Calculated properties

Task: estimate the PBEsol+DMFT at 600 K with a fixed double counting, paramagnetic result for L12 TiNi3.
Answer: DMFT gap in the paramagnetic phase 0.0 eV, DMFT quasiparticle mass enhancement m*/mb 1.18, DMFT-calculated electronic heat capacity coefficient per f.u. 3.5 mJ/(mol K²), largest instantaneous local magnetic moment along one axis from DMFT 1.61 μB and largest dynamically screened local magnetic moment along a single axis in the paramagnetic phase (DMFT) 0.09 μB

Task: estimate the r2SCAN+DMFT at 600 K with J = 0.3 eV and a fixed double counting, paramagnetic result for mercury vanadium telluride (HgVTe2) (space group No. 194) (j: 0.3, double counting: fixed, bands: r2scan, kelvin: 600).
Answer: DMFT gap in the paramagnetic phase 0.0 eV, DMFT quasiparticle mass enhancement m*/mb 1.43, DMFT-calculated electronic heat capacity coefficient per f.u. 15.3 mJ/(mol K²), largest dynamically screened local magnetic moment along a single axis in the paramagnetic phase (DMFT) 0.45 μB and largest instantaneous local magnetic moment along one axis from DMFT 1.72 μB

Q: What does r2SCAN+DMFT at 600 K with a fixed double counting, paramagnetic give for titanium manganese nitride (Ti4Mn4N) (space group No. 166) (double counting: fixed, bands: r2scan, kelvin: 600)?
A: The DMFT gap in the paramagnetic phase is 0.0 eV, the DMFT quasiparticle mass enhancement m*/mb is 1.35, the DMFT-calculated electronic heat capacity coefficient per f.u. is 28.3 mJ/(mol K²), the largest dynamically screened local magnetic moment along a single axis in the paramagnetic phase (DMFT) is 0.39 μB and the largest instantaneous local magnetic moment along one axis from DMFT is 2.00 μB.

Q: What does r2SCAN+DMFT at 600 K with a fixed double counting, paramagnetic give for barium iron cadmium arsenide (Ba2Fe3CdAs4) (space group No. 129) (double counting: fixed, bands: r2scan, kelvin: 600)?
A: The DMFT gap in the paramagnetic phase is 0.0 eV, the largest dynamically screened local magnetic moment along a single axis in the paramagnetic phase (DMFT) is 1.51 μB and the largest instantaneous local magnetic moment along one axis from DMFT is 2.30 μB.